Calculated properties

Calculations on CaMoF<sub>6</sub> (R-3) with GW (G0W0@r2SCAN) yield a distance between the two spins' valence tops of 4.41 eV, a quasiparticle weight at valence top of 0.71 and a quasiparticle weight at conduction bottom of 0.70.